{"compound": "Ag2Mn3Br8", "space_group": "R-3m", "method": "r2SCAN+U+rVV10 shifted to the HSE06 gap", "index of refraction at 589 nm for light polarized perpendicular to the c-axis": 2.03, "real part of the refractive index for E ∥ c at 589 nm": 2.06}
{"compound": "GaIn2F8", "space_group": "C2/m, monoclinic", "method": "DFT (r2SCAN)", "4p orbital population per Ga atom (occupied states)": 0.6, "occupied Ga 4p band center relative to the Fermi level [eV]": -8.49, "2p orbital population per F atom (occupied states)": 5.5, "occupied F 2p band center relative to the Fermi level [eV]": -7.13}
{"compound": "LaY3Ag4", "space_group": "P4/mmm", "method": "DFT (r2SCAN)", "remark": "metallic, and in good metals electrons carry most of the heat", "K/G": 2.68, "vl [km s⁻¹]": 3.79, "vt [km s⁻¹]": 1.89, "Debye sound velocity vD [km s⁻¹]": 2.12, "Debye characteristic temperature [K]": 217, "amorphous limit of the lattice thermal conductivity [W/m-K]": 0.50}
{"compound": "In3BiK4O8", "space_group": "R-3m, rhombohedral", "method": "DFT (r2SCAN)", "5s orbital population per In atom (occupied states)": 0.6, "occupied In 5s band center relative to the valence band maximum [eV]": -5.49, "5p orbital population per In atom (occupied states)": 0.7, "occupied In 5p band center relative to the valence band maximum [eV]": -3.72, "2p orbital population per O atom (occupied states)": 5.0, "occupied O 2p band center relative to the valence band maximum [eV]": -2.81}
{"compound": "Rb2CaCdP2", "space_group": "Ibam", "method": "r2SCAN+rVV10", "density-of-states mass of conduction electrons [m0]": 0.23, "conduction band effective density of states Nc at 300 K [cm⁻³]": 2.8e+18, "energy offset of the second conduction band from the first [eV]": 0.23, "effective mass of holes [m0]": 1.4, "m*_DOS,h [m0]": 2.7, "effective density of states in the valence band at 300 K [cm⁻³]": 1.1e+20}
{"compound": "alpha-V2CoO6", "method": "r2SCAN+U shifted to the HSE06 gap", "absorption threshold for vertical transitions at α = 1 μm⁻¹ [eV]": 3.25, "computed E_onset − Eg [eV]": 0.03, "absorption threshold for vertical transitions at α = 10 μm⁻¹ [eV]": 3.44, "direct-transition absorption coefficient α(589 nm) [per μm]": 0.00, "maximum theoretical PV efficiency for a 0.5-micrometer-thick absorber (direct absorption only) [%]": 2.5}
{"compound": "Sr2SeS", "space_group": "P4/mmm, tetragonal", "method": "r2SCAN+rVV10", "energy above the convex hull [meV atom⁻¹]": 14, "atomisation energy per atom [eV/atom]": 4.84, "mass density [g/cc]": 4.12}
{"compound": "HfPu3Tl3S8", "space_group": "R-3m, rhombohedral", "method": "r2SCAN+rVV10", "energy above the convex hull [meV atom⁻¹]": 27, "atomisation energy per atom [eV/atom]": 4.87, "mass density [g/cc]": 7.15, "formation energy with SOC [eV/atom]": -1.524}
{"compound": "LaRhGa4", "space_group": "Cmcm", "method": "DFT (r2SCAN)", "mean net atomic charge of La from Bader analysis [e]": 1.41, "mean net atomic charge of Rh from Bader analysis [e]": -1.12, "mean net atomic charge of Ga from Bader analysis [e]": -0.07}
{"compound": "Al4V8CN3", "space_group": "P-3m1, trigonal", "method": "DFT (r2SCAN)", "density of electronic states at εF [per eV per atom]": 0.56}
{"compound": "PtIrNi2", "space_group": "P4/mmm, tetragonal", "method": "DFT (r2SCAN)", "stiffness coefficient c11 [GPa]": 429, "stiffness coefficient c12 [GPa]": 162, "stiffness coefficient c13 [GPa]": 200, "stiffness coefficient c33 [GPa]": 323, "stiffness coefficient c44 [GPa]": 151, "stiffness coefficient c66 [GPa]": 92.6}
{"compound": "SnCu6Si", "space_group": "Pmm2, orthorhombic", "method": "DFT (r2SCAN)", "mean net atomic charge of Cu from Bader analysis [e]": -0.04, "mean net atomic charge of Sn from Bader analysis [e]": 0.26, "mean net atomic charge of Si from Bader analysis [e]": -0.02}
{"compound": "PdFeAs", "space_group": "P2_1/m, monoclinic", "method": "DFT (r2SCAN)", "free-carrier plasma frequency [eV]": 2.93, "RMS Fermi velocity [×10⁵ m/s]": 3.24, "ρ0 × λ [×10⁻¹⁶ Ω m²]": 20.4, "min. plasma freq. [eV]": 2.00, "max. plasma freq. [eV]": 3.61, "resistivity scaling figure of merit ρλ for the best axis [×10⁻¹⁶ Ω m²]": 14.3}
{"compound": "AgSb2TeS3", "space_group": "R-3m, rhombohedral", "method": "r2SCAN+rVV10", "free-carrier plasma frequency [eV]": 1.82, "RMS Fermi velocity [×10⁵ m/s]": 3.05, "ρ0 × λ [×10⁻¹⁶ Ω m²]": 49.8, "min. plasma freq. [eV]": 1.70, "max. plasma freq. [eV]": 1.87, "resistivity scaling figure of merit ρλ for the best axis [×10⁻¹⁶ Ω m²]": 44.5}
{"compound": "Ti3S", "space_group": "Cmcm, orthorhombic", "method": "DFT (r2SCAN)", "ΔHf [eV/atom]": -0.92}
{"compound": "Sr2La2Cu3FeO10", "space_group": "Pbam", "method": "r2SCAN+U", "Cu–O nearest-neighbor distance [angstrom]": 1.85, "Fe–O nearest-neighbor distance [angstrom]": 1.95, "La–O nearest-neighbor distance [angstrom]": 2.51, "Sr–O nearest-neighbor distance [angstrom]": 2.59}